Simulation summary

According to r2SCAN+rVV10, the (001) surface of NiCu2Sn4 (C2/m) (10.3 Å film) has a density of states within about 0.2 eV of the Fermi level of 0.373 states/eV per atom. According to r2SCAN+SOC, hexagonal Mg$_3$Y$_3$PtPd$_2$ (10$\bar{1}$0) (P$\bar{6}$2m, #189) (19.0 Å thick layer) has a density of states within about 0.2 eV of the Fermi level of 0.737 states/eV per atom. According to optPBE-vdW, cubic NbMo (111) (Fd$\bar{3}$m, #227) (11.1 Å thick layer) (remark: doubtful) has a density of states within about 0.2 eV of the Fermi level of 0.857 states/eV per atom. According to r²SCAN, trigonal Y$_2$HfN$_3$ (P$\bar{3}$m1, #164) has a density of states within about 0.2 eV of the Fermi level of 0.177 states/eV per atom. According to r2SCAN+rVV10, orthorhombic CrRh$_5$ (010) (Cmmm, #65) (16.8 Å thick layer) has a density of states within about 0.2 eV of the Fermi level of 1.099 states/eV per atom, a spin polarisation near the Fermi level of 24.55 % and a largest spin moment on one atom of 2.682 μB. At the r2SCAN+D3(BJ)-ATM level, monoclinic Y$_3$Sc$_7$ (C2/m, #12) shows a density of states within about 0.2 eV of the Fermi level of 1.833 states/eV per atom. According to HSE06, the (100) surface of BaPd2GeAs (I4/mmm) (6.6 Å film) (remark: doubtful) has a density of states within about 0.2 eV of the Fermi level of 0.373 states/eV per atom. At the SG4 level, tetragonal Hf$_2$Ir (100) (I4/mmm, #139) (8.1 Å thick layer) shows a density of states within about 0.2 eV of the Fermi level of 1.054 states/eV per atom. At the HSE06 level, a (101) film of W2Mo (about 12 Å thick ({310} on the underlying cubic axes), with V for the outermost W) shows a density of states within about 0.2 eV of the Fermi level of 0.508 states/eV per atom. According to r²SCAN, orthorhombic Cu$_3$AsTe$_4$ (110) (Pmn2$_1$, #31) (10.9 Å thick layer) has a density of states within about 0.2 eV of the Fermi level of 0.556 states/eV per atom. According to r²SCAN, a film with its surfaces parallel to the (100) planes of Ti$_5$Sn (thickness ≈ 8 Å) has a density of states within about 0.2 eV of the Fermi level of 1.147 states/eV per atom. At the GGA-PBEsol level, the (110) surface of TaMo2 (P4/mmm) (4.5 Å film) shows a density of states within about 0.2 eV of the Fermi level of 1.196 states/eV per atom. At the r2SCAN+D3(BJ)-ATM+SOC level, the (110) surface of ZrTa2NbN4 (P4mm) (11.0 Å film) (remark: doubtful) shows a density of states within about 0.2 eV of the Fermi level of 0.307 states/eV per atom. According to rev-vdW-DF2, tetragonal CaPt$_3$P (I4mm, #107) has a density of states within about 0.2 eV of the Fermi level of 0.595 states/eV per atom. At the LDA level, tetragonal IrO$_2$ (P4$_2$/mnm, #136) shows a density of states within about 0.2 eV of the Fermi level of 0.479 states/eV per atom. According to r²SCAN, tetragonal Ta$_5$Nb$_4$Ru (101) (P4/mmm, #123) (9.5 Å thick layer) has a density of states within about 0.2 eV of the Fermi level of 0.945 states/eV per atom.